Computed values

Boltzmann equation in PET-MAD, on a structure that the potential relaxed and DFT didn't predicts that Cu<sub>2</sub>BeSiSe<sub>4</sub> (space group I-4) (temperature: 300) has a share of the lattice thermal conductivity that is tunnelling between modes at 300 K by the Boltzmann equation in a learned potential of 2 %, a share of the heat-carrying phonons' scattering that is by four-phonon collisions at 300 K by the Boltzmann equation in a learned potential of 11 % and a free path beyond which half of the heat is carried at 300 K by the Boltzmann equation in a learned potential of 129.7 nm.
Boltzmann equation in PET-MAD, on a structure that the potential relaxed and DFT didn't gives rhodium(III) sulfide (space group R-3c) (temperature: 300) a share of the lattice thermal conductivity that is tunnelling between modes at 300 K by the Boltzmann equation in a learned potential of 1 %, a share of the heat-carrying phonons' scattering that is by four-phonon collisions at 300 K by the Boltzmann equation in a learned potential of 3 % and a free path beyond which half of the heat is carried at 300 K by the Boltzmann equation in a learned potential of 92.9 nm.
Boltzmann equation in PET-MAD, on a structure that the potential relaxed and DFT didn't gives platinum(II) sulfide (space group P4<sub>2</sub>/mmc) (temperature: 300) a share of the lattice thermal conductivity that is tunnelling between modes at 300 K by the Boltzmann equation in a learned potential of 0.0 %, a share of the heat-carrying phonons' scattering that is by four-phonon collisions at 300 K by the Boltzmann equation in a learned potential of 11 % and a free path beyond which half of the heat is carried at 300 K by the Boltzmann equation in a learned potential of 153.9 nm.
Boltzmann equation in PET-MAD, on a structure that the potential relaxed and DFT didn't predicts that lithium metathiogermanate (space group C2/m) (temperature: 300) has a share of the lattice thermal conductivity that is tunnelling between modes at 300 K by the Boltzmann equation in a learned potential of 8 %, a share of the heat-carrying phonons' scattering that is by four-phonon collisions at 300 K by the Boltzmann equation in a learned potential of 18 % and a free path beyond which half of the heat is carried at 300 K by the Boltzmann equation in a learned potential of 26.1 nm.